DFT results

Within r²SCAN+rVV10, Li3Y3TiTe8 [R-3m] is found to have a mean Bader basin volume (Li) of 4.1 Å³, a mean Bader basin volume (Y) of 16.2 Å³, a mean Bader basin volume (Ti) of 11.6 Å³ and a mean Bader basin volume (Te) of 45.4 Å³. Within r²SCAN+U, Ni3PtO6 [#14] is found to have a states at Fermi level with spin-orbit coupling of 0.31 per eV per atom.